First-principles data

Formula & Case & Method & Remark & Result \\
\hline
methyl-functionalized amorphous SiO$_2$ (model of SiOCH) with 2.8 Si-CH$_3$/nm² and 1.4 OH/nm² & reaction OH* + triazole → C2H2N3* + H2O (triazole = 1,2,4-triazole), 1.45 nm² slab cell, gas phase at 10 Pa & transition-state theory on optB88-vdW//r²SCAN+rVV10 & r2SCAN+rVV10 missed its lab check on sticking probabilities; one patch of a glass that a learned potential made; the slab may have a lower form & lg(r$_{net}$ / s⁻¹) per site, competing pathways excluded, T = 150 °C -6.6; lg(r$_{net}$ / s⁻¹) per site, competing pathways excluded, T = 250 °C -5.4; lg(r$_{net}$ / s⁻¹) per site, competing pathways excluded, T = 350 °C -4.7; lg(r$_{net}$ / s⁻¹) per site, competing pathways excluded, T = 450 °C -4.2 \\
SiMe3F adsorbed on bare Si(100), with buckled dimers (p(2×2)) & undissociated, 0.85 molecules/nm² & HSE06-D3//r²SCAN+rVV10 & the same calculation in r2SCAN+rVV10 missed its lab check; at best metastable, as a reacted form is lower in r2SCAN+rVV10 & adsorption energy (negative if bound) -0.76 eV \\